{"compound": "Ba4Zr3TiO12", "space_group": "Im-3m", "method": "PBE", "remark": "doubtful: it includes the strain energy of another functional's geometry", "energy of mixing from BaTiO3 and BaZrO3 in the Pm-3m structure [meV/atom]": 7.006}
{"compound": "Ba2ZrTiO6", "space_group": "Fm-3m", "method": "rigid-ion Morse (force field)", "energy of mixing from BaTiO3 and BaZrO3 in the Pm-3m structure [meV/atom]": -9.633}